Calculations on LaRhNiP2 (space group I-4m2) with HSE yield a density of states within about 0.2 eV of the Fermi energy of 0.455 states/eV per atom, an arithmetic mean of the Voigt and Reuss shear moduli of 69.58 GPa, a Hill-averaged Young's modulus of 180.0 GPa, a second-order elastic constant C11 of 237.4 GPa, a second-order elastic constant C12 of 91.90 GPa and a second-order elastic constant C13 of 105.5 GPa.
With rev-vdW-DF2, we obtain for V4Pt (space group R-3m) a density of states within about 0.2 eV of the Fermi energy of 1.040 states/eV per atom.
Calculations on Co2HfSi2 (space group I4/mmm) (+2.4% shear strain between [100] and [001]) with GGA-PBEsol yield a density of states within about 0.2 eV of the Fermi energy of 0.506 states/eV per atom, a strain energy per atom of 2.821 meV/atom and a τ of 2.904 GPa.
With r2SCAN+D3(BJ), we obtain for Au2CdPbS2Se2 (space group Fmm2) a density of states within about 0.2 eV of the Fermi energy of 0.356 states/eV per atom.